Computed values

| compound | system | method | remark | solute segregation energy, referenced to a substitutional site in bulk Mo (negative values favour segregation) [eV] |
|---|---|---|---|---|
| Sc solute at the Σ9(114)[11̄0] STGB in bcc Mo | on the Mo site under the strongest compression, 1 solute/0.84 nm² | r2SCAN meta-GGA | this method missed its lab check | 0.73 |